{"formula": "low-density a-InGaZnO4 (ρ = 5.24 g/cm³)", "case": "Ga atom (bonded to 4 O; 3.76 Å from the defect) at an O vacancy holding one H (charge +1; as H on metal; the missing O was bonded to 1 In and 2 Zn; nearest metals Zn at 1.8 Å, In at 2.2 Å, Zn at 2.9 Å, Ga at 3.1 Å and Ga at 3.2 Å)", "xc": "LAK on r2SCAN geometries", "remark": "such values missed their lab check; a learned potential made the glass", "quadrupole coupling C_Q of ⁷¹Ga [MHz]": 17.5}